formula  functional  remark  result
amorphous aluminum silicon yttrium oxide (Si/(Al+Si+Y) = 0.3, Y/(Al+Si+Y) = 0.2)  r2SCAN+rVV10  a learned potential made the glass  harmonic heat capacity (100 K) 0.229 J/(g K); harmonic heat capacity (150 K) 0.367 J/(g K); harmonic heat capacity (200 K) 0.482 J/(g K); harmonic heat capacity (250 K) 0.576 J/(g K); harmonic heat capacity (300 K) 0.652 J/(g K); harmonic heat capacity (400 K) 0.759 J/(g K)
amorphous Se-Te-Ge (37 at.% Te and 13 at.% Ge, balance Se)  r2SCAN+rVV10  a learned potential made the glass  mean Born charge (Ge) 2.54 e; mean Born charge (Se) -1.06 e; mean Born charge (Te) 0.55 e